A sheet of AlBP2 was studied in DFT (LDA) (remark: without LO-TO splitting), where its highest zone-center phonon equals 879 cm⁻¹. Mg2ZnCdO4 (P-4m2) (uniaxial [110] strain of -1%) was studied in DFT-PBEsol, where its hole mass (harmonic mean over directions) equals 0.693 m_e, its energy relative to the unstrained cell equals 0.116 meV/atom and its uniaxial stress, positive in tension equals -0.488 GPa. Within DFT-PBEsol, BaSrHfTiO6 (F-43m) is found to have a shear modulus (Hill average) of 107.8 GPa, a Young's modulus (Hill average) of 269.2 GPa, an elastic constant C11 of 341.8 GPa, an elastic constant C12 of 96.82 GPa and an elastic constant C44 of 98.97 GPa. ordered Sb2Se1.5Te1.5 (Pmn21) (under biaxial strain of +1% in the (010) plane) was studied in PBE+D3(BJ), where its volume equals 29.1 Å³ per atom. Ni4SeTe3 (P-3m1) (P-3m1 order with 50% unlike pairs) was studied in AM05, where its formation energy equals -0.08 eV per atom. Within rev-vdW-DF2, 3C-SiC (F-43m) is found to have a bulk modulus of 215 GPa. In the lab, it shows a bulk modulus of 220 GPa (β). InAlNSb (P3m1) (uniaxial [0001] strain of +2%) was studied in DFT-PBEsol, where its density of states within about 0.2 eV of the Fermi level equals 0.247 states/eV per atom. stannite Cu2CdSiTe4 was studied in DFT-r2SCAN, where its lowest optical phonon at the zone centre (negative if imaginary) equals 45.22 cm⁻¹. Mg8S7Se (P3m1) was studied in PBE+D3, where its electron effective mass equals 0.26 electron masses. Mn2AlSb (P21) (+1.6% equibiaxial strain in (100), other strain components zero) was studied in DFT-PBE, where its mean distance to the nearest neighbour equals 2.558 Å, its shortest distance from Mn to its first shell of neighbours equals 2.530 Å and its longest distance from Mn to its first shell of neighbours equals 3.191 Å. Within DFT-PBE, ScCoGa5 (P4/mmm) is found to have a density of states within about 0.2 eV of the Fermi level of 0.306 states/eV per atom. epsilon-FeSi-type nickel monosilicide (-4.5% uniaxial deformation along [111], cell otherwise fixed) was studied in DFT (LDA), where its theoretical band gap equals 0.00 eV. As measured, unstrained NiSi (Pnma) has a band gap of 0 eV (metallic, no gap).